r2SCAN + T-matrix and Boltzmann transport run on 4H-silicon carbide, substitutional Zn on the C site (Zn_C), polytype 4H, h site of the C sublattice, defect charge -1, spin moment 1 μB, 1×10²⁰ defects per cm³, excluding scattering by free carriers (remark: this method missed its lab check on dopants that give free carriers; the defect's scattering is probably a little low; leaves out scattering by the defect's spin or reorientation; rough, as its electronic state depends on the k-points) finished: mean phonon-defect scattering rate (2 THz) = 3.6 ns⁻¹, mean phonon-defect scattering rate (3 THz) = 43 ns⁻¹, mean phonon-defect scattering rate (4 THz) = 480 ns⁻¹, mean phonon-defect scattering rate (6 THz) = 220 ns⁻¹, mean phonon-defect scattering rate (8 THz) = 200 ns⁻¹, mean phonon-defect scattering rate (12 THz) = 150 ns⁻¹
r2SCAN with a full core hole run on a-InGaZnO (In:Ga:Zn = 1:1:4), O atom (neighbours Zn at 1.95 Å (which has 4 O), Zn at 2.09 Å (4 O), Zn at 2.12 Å (5 O), In at 2.13 Å (5 O)), non-defective cell, melt-quench realization 1, spectrum broadened by 1 eV, photon energies calibrated using the experimental ZnO peak (remark: not checked against measurements; a learned potential made the glass) finished: peak cross-section of the O K-edge absorption (1st of 2 peaks) = 1.17 Mb, peak cross-section of the O K-edge absorption (2nd of 2 peaks) = 0.35 Mb